Q: What does r2SCAN meta-GGA give for tetragonal BaCoPtP2 (#119) (on the lattice of BaCoNiP2)?
A: The min. optical phonon freq. at Γ (imag. as negative) is 91.76 cm-1.

Q: What does HSE06 hybrid DFT give for monoclinic SrZnSeO5 (#15) (on the lattice of SrZnTeO5)?
A: The min. optical phonon freq. at Γ (imag. as negative) is -250.3 cm-1.

Task: estimate the MACE-MPA-0 (machine-learned potential) result for PdNiCuIn (I-4m2).
Answer: min. optical phonon freq. at Γ (imag. as negative) 118.6 cm-1

Q: What does r2SCAN+D3(BJ) give for Hf2SnS2Se4 (P3m1) (+3% biaxial strain in the (0001) plane, other dimensions held)?
A: The min. optical phonon freq. at Γ (imag. as negative) is 15.08 cm-1.